HfFe2Ge (space group Fm-3m) / M06-SX / theoretical bandgap: 2.27 eV
C4H12Br4CuN2 (space group C2/c, no. 15), pressure: 12 GPa / HISS / theoretical bandgap: 2.22 eV
Hg2ZnSb2 (space group P3m1, no. 156), biaxially strained by +1% in the (0001) plane, cell otherwise fixed / HSE06 / theoretical bandgap: 0.00 eV
Sn2As2Se (space group R-3m, no. 166) / r²SCAN+D3(BJ) / theoretical bandgap: 0.00 eV
CdSnAsSb (space group Cc), +2% uniaxial strain along [001] / LDA / theoretical bandgap: 0.00 eV
ZnPo (space group F-43m) / PBEsol / theoretical bandgap: 0.00 eV
Ga2Al2NP3 (space group Cm, no. 8) / DD-RSH-CAM / theoretical bandgap: 1.17 eV
Li2Nb2Se3S (space group P3m1, no. 156) / HSE06 / theoretical bandgap: 1.04 eV
Mn3Al2Ge (space group Cmmm, no. 65) / HSEsol / theoretical bandgap: 0.00 eV
Ta3VC4 (space group Pm-3m), +0.8% uniaxial strain along [001] / r2SCAN / theoretical bandgap: 0.00 eV
A-Gd2O3, -0.8% (11-20) biaxial strain / r2SCAN / theoretical bandgap: 4.14 eV; vs experiment: unstrained Gd2O3 (cubic, Ia-3): band gap = 5.4 eV
Nb2Rh2In (space group I4/mmm, no. 139) / r2SCAN / theoretical bandgap: 0.00 eV
CaPdAuGa2 (space group I-4m2, no. 119), pressure: 2.5 GPa / HSE03 / theoretical bandgap: 0.00 eV
GaSF (space group P3m1, no. 156), pressure: 2 GPa / HSE06+D3 / theoretical bandgap: 4.70 eV
BaRu2Ga5 (space group Immm, no. 71), +1% (001) biaxial strain / PBEsol / theoretical bandgap: 0.00 eV
SiGe4C3 (space group I-42m, no. 121), +1.5% (100) biaxial strain / rSCAN / theoretical bandgap: 0.53 eV
V4CrIr5 (space group P4/mmm, no. 123) / TM / theoretical bandgap: 0.00 eV
SnO2 (space group P6222) / GW (G0W0@r²SCAN) / theoretical bandgap: 4.56 eV; vs experiment: SnO2 (P42/mnm): band gap = 3.6 eV (bulk)
Cu3BiTe4 (space group I-42m, no. 121) / HSE06 / theoretical bandgap: 0.00 eV
Li3NbS2Se2 (space group Cmm2, no. 35), +1.6% (100) biaxial strain / r²SCANh / theoretical bandgap: 3.42 eV
CdHg4SeTe4 (space group Imm2, no. 44), -2% (001) biaxial strain / r2SCAN / theoretical bandgap: 0.00 eV
GaAlNBi (space group P3m1, no. 156) / OFR2 / theoretical bandgap: 0.00 eV
Ag4Co (space group Ibam, no. 72) / rev-vdW-DF2 / theoretical bandgap: 0.00 eV
ZrSnPt2Se8 (space group P1, no. 1), -2% (001) biaxial strain / r²SCANh / theoretical bandgap: 1.03 eV